DFT results

Q: What does DFT (r2SCAN) give for Ca2ZnSn in P21/m?
A: The ratio of absorption cross-section to particle volume for a small sphere suspended in water at wavelengths of 400 to 700 nm is 21 μm²/μm³ and the ratio of absorption cross-section to particle volume for a small sphere suspended in water at wavelengths of 700 to 1350 nm is 3.0 μm²/μm³.

Task: estimate the r²SCAN shifted to the HSE06 gap result for Ba3IrO6 in No. 128.
Answer: theoretical absorption onset relative to the band gap 0.42 eV, direct absorption onset at α = 10 μm⁻¹ 2.50 eV, α_dir(589 nm) 0.29 per μm and ideal solar cell efficiency η (thickness L = 0.5 μm, direct absorption) 14.7 %